First-principles data

[DFT-PBEsol] NbWTiC3 (space group P3m1, trigonal): volume = 13 A^3/atom
[DFT-PBEsol] NaInGeO4 (space group I-4, tetragonal): wavenumber of the lowest-lying optical phonon at the Brillouin zone centre (negative if imaginary) = 136.3 1/cm
[DFT (LDA)] Fe2Ni3Pd (space group P4/mmm, tetragonal): magnetic moment = 1.2 Bohr magnetons per atom
[DFT (LDA)] ordered Cd0.6Hg0.4Te (space group Imm2, orthorhombic): formation energy from the elements = -0.3 eV atom⁻¹
[SevenNet-0 (machine-learned potential)] BaCuGe3 (space group I4mm, tetragonal): C44 = 12.42 GPa, ω_max(Γ) of the simulation cell = 153.3 1/cm, isotropic Poisson ratio (VRH) = 0.383, aggregate compressional wave velocity VP = 3.265 km s⁻¹, transverse sound velocity vt of the polycrystalline aggregate = 1.422 km s⁻¹, Debye temperature from elastic constants = 171.3 K
[PET-OMAD-S (machine-learned potential)] KGaS2 (space group I4/mcm): formation energy from the elements = -1.0 eV atom⁻¹
[DFT (r2SCAN)] LaTiTaO6 (space group P-31c, trigonal), +1% (0001) biaxial strain (remark: without LO-TO splitting): highest optical phonon frequency at Γ = 748 1/cm
[DFT (r2SCAN)] Y2Sc2AlN5 (space group R3m, rhombohedral), ε_[1-100] = -1%, uniaxial (remark: without LO-TO splitting): highest optical phonon frequency at Γ = 671 1/cm
[PET-MAD-S 1.6 (machine-learned potential)] ZrNbSb (space group I4/mmm, tetragonal), +2% biaxial (100) strain at constant perpendicular cell length (remark: without LO-TO splitting): highest optical phonon frequency at Γ = 205 1/cm
[DFT (LDA)] BaSrZn (space group P4/mmm, tetragonal): volume = 36 A^3/atom
[PET-OMat-S (machine-learned potential)] Lu2PtAg (space group P4/mmm, tetragonal): wavenumber of the lowest-lying optical phonon at the Brillouin zone centre (negative if imaginary) = 68.58 1/cm
[r2SCAN+rVV10] ordered Hf0.5Ti0.5Ga (space group P4/mmm, tetragonal): formation energy from the elements = -0.5 eV atom⁻¹